We ran GFN1-xTB (tight binding) on orthorhombic W₃MoS₄Se₄ (space group Pmm2, orthorhombic) (-2% (010) biaxial strain) and found that its energy relative to the unstrained cell is 9.723 meV/atom and its mean in-plane stress, positive in tension is -4.489 GPa.